Simulation summary

Mg3Cd3Se4Te2 (P3m1), Sb at the Te position (Sb_Te) (next to 4 Cd), 1 of 8 replaced / HSE06 (remark: doubtful) / theoretical max. energy gap near EF 0.844 eV / net spin magnetisation per cell 0.000 Bohr magnetons / largest atomic spin magnetic moment 0.000 Bohr magnetons